Computed values

1. Na2LiPO4 [I-42m]: r²SCAN computed band gap 4.64 eV
2. Zn2HgAsI3 [Pm, no. 6]: PBEsol computed minimum direct band gap 0.702 eV
3. KLiSe [P4/nmm, no. 129]: PBEsol lowest Γ-point phonon frequency excluding acoustic modes (imaginary reported as negative) 91.70 cm⁻¹, orientation-averaged phonon thermal conductivity at room temperature 3.633 W/m-K, phonon thermal conductivity perpendicular to the c-axis at room temperature 4.359 W/m-K, c-axis lattice thermal conductivity at room temperature 2.182 W/m-K, isotropic average of the lattice thermal conductivity tensor at room temperature in the absence of isotopic disorder 3.844 W/m-K
4. SnPb4Si3 [Amm2, no. 38]: r²SCAN avg. distance from Pb to its 4 NNs 2.888 angstrom
5. VAu3 [P4/nmm, no. 129]: PBEsol (remark: without LO-TO splitting) highest-frequency Γ mode without LO–TO splitting 269 cm⁻¹
6. rhodium aluminide (RhAl) [P4mm, no. 99]: PBEsol average volume per atom 13.6 Å^3/atom
7. MgCdS2 [R3m], +0.5% uniaxial strain along [0001]: TASK computed minimum direct band gap 3.548 eV
8. Cd3AsBr2Cl [Pm, no. 6], lattice parameters set to Cd3SbBr2Cl values: PBEsol lowest Γ-point phonon frequency excluding acoustic modes (imaginary reported as negative) 30.69 cm⁻¹
9. MgInAlSe3S [P1, no. 1]: r²SCAN formation energy from the elements -1.09 eV/atom
10. KNa2TlBrCl3 [Pm, no. 6]: PBEsol bulk modulus K 22 GPa
11. stannous selenide (SnSe) [I4/mmm, no. 139], at 2 GPa: r2SCAN+rVV10 a 4.168 angstrom, cell parameter along the c axis 12.37 angstrom, ρ 6.111 g/cm^3, mean nearest-neighbor separation 2.720 angstrom [measured: SnSe (Pnma) at ambient pressure: density = 6.179 g/cm³]
12. Mg5S2Te3 [I-4m2], +5.4% shear strain between [110] and [001]: HSE06 computed band gap 3.03 eV
13. TbRu2B2 [I4/mmm, no. 139]: HSE06 DOS near EF (about ±0.2 eV) 0.239 states/eV per atom, near-EF spin polarization 9.27 %, maximum site-projected spin moment 6.047 μB
14. Mg4SnGeO8 [P3m1]: HSE06 computed band gap 4.46 eV
15. ZrMoNiSi3 [Amm2, no. 38]: WC (remark: doubtful: it includes the strain energy of another functional's geometry) formation energy from the elements -0.50 eV/atom
16. SnSi4Ge2C [Cm], -3% biaxial strain in the (001) plane: r²SCAN (remark: without LO-TO splitting) highest-frequency Γ mode without LO–TO splitting 756 cm⁻¹
17. NbAu [P4/mmm, no. 123]: HISS (remark: without LO-TO splitting) highest-frequency Γ mode without LO–TO splitting 179 cm⁻¹
18. Na2TlPS4 [I-42m, no. 121]: PBEsol average volume per atom 24.2 Å^3/atom
19. Mg3Zn2Se5 [I-4m2, no. 119]: PBEsol formation energy from the elements -0.98 eV/atom
20. MoW2N3 [R32]: HSE06 DOS near EF (about ±0.2 eV) 0.425 states/eV per atom, arithmetic mean of the Voigt and Reuss shear moduli 193.1 GPa, isotropic Young's modulus in the Voigt–Reuss–Hill (VRH) scheme 501.4 GPa, elastic stiffness c11 707.5 GPa, elastic stiffness c12 203.7 GPa, elastic stiffness c13 284.3 GPa
21. AlNiP [P63/mmc, no. 194]: BLYP (remark: doubtful: it includes the strain energy of another functional's geometry) formation energy from the elements -0.16 eV/atom
22. rhodium monophosphide (RhP) [P63/mmc, no. 194]: r²SCAN DOS near EF (about ±0.2 eV) 0.566 states/eV per atom, mean Fermi velocity ⟨vF⟩ 5.868 10⁵ m/s
23. Si7C [Amm2, no. 38], under +3.38% shear between [100] and [001]: HSE06 (remark: without LO-TO splitting) highest-frequency Γ mode without LO–TO splitting 652 cm⁻¹
24. Ag2ZnPbTe4 [I-4, no. 82]: PBEsol average volume per atom 31.9 Å^3/atom
25. CsCl-type ruthenium monoaluminide: AM05 DOS near EF (about ±0.4 eV) 0.774 states/eV per atom
26. GeSnS2Se2 [Cm, no. 8]: rVV10 arithmetic mean of the Voigt and Reuss shear moduli 18.23 GPa, isotropic Young's modulus in the Voigt–Reuss–Hill (VRH) scheme 47.03 GPa, Poisson's ratio (Hill) 0.290
27. In4Se5S [Cm, no. 8], under uniaxial strain of +1.2% in the [010] direction: rVV10 (remark: without LO-TO splitting) highest-frequency Γ mode without LO–TO splitting 260 cm⁻¹
28. Sr2Au2ZnSi5 [Amm2, no. 38], under uniaxial strain of +1% in the [100] direction: PBEsol lowest Γ-point phonon frequency excluding acoustic modes (imaginary reported as negative) 69.91 cm⁻¹
29. In6As5Sb [P-4m2]: GFN1-xTB (tight binding) (remark: without LO-TO splitting) highest-frequency Γ mode without LO–TO splitting 236 cm⁻¹
30. Ag2HgGeS3Te [Cm, no. 8], +3% (001) biaxial strain: optPBE-vdW (remark: without LO-TO splitting) highest-frequency Γ mode without LO–TO splitting 323 cm⁻¹
31. Cs3Ag3As2 [R-3m, no. 166], lattice parameters set to Cs3Ag3P2 values: r²SCAN lowest Γ-point phonon frequency excluding acoustic modes (imaginary reported as negative) 44.64 cm⁻¹, orientationally averaged electronic relative permittivity εr,∞ 6.517, isotropically averaged refractive index n(λ → ∞) 2.553
32. Mn2NiAl3 [P4/mmm, no. 123]: HSE06 (remark: doubtful) lowest Γ-point phonon frequency excluding acoustic modes (imaginary reported as negative) 117.1 cm⁻¹